Calculations on an O atom (bonded to 1 In and 3 Zn; 2.98 Å from the defect) at an O vacancy with one H 3.6 Å away (charge -1; as H on metal; the missing O was bonded to 3 In and 1 Ga; the metals nearest to the vacant site are Zn at 1.5 Å, Ga at 1.6 Å, In at 2.5 Å, Zn at 2.8 Å and Zn at 3.5 Å) in a-In–Ga–Zn–O with cation ratio In:Ga:Zn = 3:1:2 with r²SCAN (remark: such values missed their lab check; a learned potential made the glass; it may ionize in a larger cell; metals trap two of the electrons, and in HSE06 such forms are almost never as stable as charge +1) yield a C_Q(¹⁷O) of 2.07 MHz and an EFG tensor asymmetry of 0.70.
Calculations on the aqueous equilibrium [La(SO4)(H2O)8]⁺ ⇌ [La(SO4)(OH)(H2O)6] + H2O + H⁺ (ligand, in any protonation state: sulfate) with PBE0-D3(BJ)/SMD//B3LYP-D4 with 12 explicit outer waters (remark: the same calculation in ωB97M-V/SMD missed its lab check; the method's mean absolute error on like measurements is 2.2 log units) yield a pKa (25 °C) of 5.4.
With HSE06, we obtain for a magnesium vacancy next to nitrogen replacing oxygen in MgO (charge 0, spin 1/2, about Cs symmetry, nucleus: O with 5 Mg at 1.99 to 2.06 Å, 2.99 Å from the atom with the most spin) (remark: this charge is never the stable one) a ¹⁷O hyperfine coupling (A_xx + A_yy + A_zz)/3 of -8.38 MHz, an axial component of the ¹⁷O hyperfine tensor, (A∥ − A_iso)/2 of -3.88 MHz, an electric quadrupole interaction constant eQV_zz/h of O-17 of 1.22 MHz, an asymmetry parameter of the electric-field-gradient (EFG) tensor of 0.10, a spin density integrated over the atom's Voronoi cell of 0.022 electrons and a N_s↑ − N_s↓ in the atom's PAW sphere of 0.001 electrons.
With DD-r2SCAN + one-dimensional multiphonon theory with HSE06 coupling, we obtain for titanium replacing silicon next to carbon replacing silicon in β-Si3N4 (M_tot = 1 μ_B at q = -1, M_tot = 0 μ_B at q = -2, metastable state at q = -1) (remark: the spin is unsure; a lower electronic state was found; from an extrapolated curve; other routes probably dominate; such values missed their lab check badly, and real capture can be far faster) a hole capture cross section by direct multiphonon emission at 300 K for the defect in charge state -2 of 5.8e-23 cm².
With TASK, we obtain for a Zn vacancy near the interface of amorphous Al2O3 on ZnO(11-20) (distance from interface 1 into the ZnO: 2.3 Å) (remark: one site in one model; shallow levels aren't counted) a stable charge state at the VBM of ZnO of 1 e and a stable defect charge state at E_F = E_C of ZnO of -2 e.
Calculations on the band of the Si-O stretch of OH bonded to Si (the higher in wavenumber of 2 such; one mode per cell) at the reacting site after the step O-H* + Hf(MeCp)2Me(OMe) → O-Hf(MeCp)Me(OMe)* + MeCpH on alpha-cristobalite SiO2 (101) surface carrying 4.9 × 10¹⁴ single silanols/cm² (A_cell = 1.6 nm²) with PBEsol (remark: not checked against measurements; the product may have lower forms; rough, from few k-points) yield an infrared intensity per cell, sum of the two in-plane polarizations of 140 km/mol.
With HSE06, we obtain for nitrogen replacing oxygen next to indium replacing hafnium in monoclinic HfO2 (charge +1, spin 1/2, on the O site with 3 Hf at a mean 2.08 Å, about C1 symmetry, nucleus: O with 3 Hf at 2.05 to 2.11 Å, 2.7 Å from the atom with the most spin) a ¹⁷O principal hyperfine coupling constant (smallest in magnitude) of -4.36 MHz, a ¹⁷O principal hyperfine coupling constant (middle by magnitude) of -4.43 MHz, a largest-magnitude principal value of the ¹⁷O hyperfine tensor of -19.2 MHz and an A_iso^core(¹⁷O) of 3.88 MHz.
Calculations on the reaction Zn(dmae)* + Hdmae(g) → Zn(dmae)2* + H* (on O) (dmae = 2-dimethylaminoethoxide) at a top Zn atom (originally bonded to 3 O) on ZnO(10-10) (wurtzite, P6_3mc, bare surface) (A = 1.34 nm² per surface cell) with rev-vdW-DF2//r2SCAN+rVV10 (remark: not checked against measurements; crowded by its periodic images) yield an energy of reaction for ligand uptake of -2.01 eV.
With HSE06 on r2SCAN geometries, we obtain for a Zn atom (bonded to 4 O at 1.85 to 2.03 Å) in gallium zinc oxide (amorphous, 1 Ga per 1 Zn) (defect-free, melt-quenched sample 3) (remark: such values missed their lab check; a learned potential made the glass) a nuclear quadrupole coupling constant C_Q of ⁶⁷Zn of -26.2 MHz.
Calculations on the reaction Ti(CH3)(NH3)Cp2* → Ti(CH3)Cp2* + NH3* on N/Ti-terminated TiN(100) with harmonic transition-state theory on RPBE//rev-vdW-DF2 yield a decadic logarithm of the forward rate coefficient in s⁻¹ at 200 °C of 9.1, a decadic logarithm of the forward rate coefficient in s⁻¹ at 300 °C of 9.8, a decadic logarithm of the forward rate coefficient in s⁻¹ at 400 °C of 10.4 and a log10 of the reverse reaction rate per site in s⁻¹ at unit coverages and 300 °C of 12.5.
With r2SCAN+rVV10, we obtain for one triplet O2 molecule in amorphous MgSiO3 network (most favorable site in one cell, center to nearest glass atom 2.25 Å before insertion, shortest contact after insertion 2.48 Å for O–Mg, no thermal motion) (remark: a learned potential made the glass; the search can miss sites where the gas takes an electron or reacts) a maximum guest harmonic frequency in the frozen-host approximation of 1600 cm-1, a rigid-host harmonic frequency ω of guest mode 2 (in descending order of frequency) of 250 cm-1, a 3rd highest harmonic normal-mode frequency of the gas species with the glass network fixed of 250 cm-1, a harmonic wavenumber ν̃ of the 4th highest guest mode in a rigid glass matrix of 120 cm-1 and a harmonic wavenumber ν̃ of the 5th highest guest mode in a rigid glass matrix of 90 cm-1.
Calculations on a Si atom (in ClH2Si; bonded to 2 H and Cl, and to 5 Cu of the surface) of the adsorbed product of the step SiH2Cl2 → SiH2Cl* + Cl* on bare Cu(110) (coverage 0.93 per nm²) with r2SCAN ΔSCF on r2SCAN+rVV10 geometries (remark: its lab check passed, but had no case like this; the product may have lower forms) yield a Si 2p3/2 binding energy (referenced to the Fermi level, calibrated to one measured line) of 100.69 eV.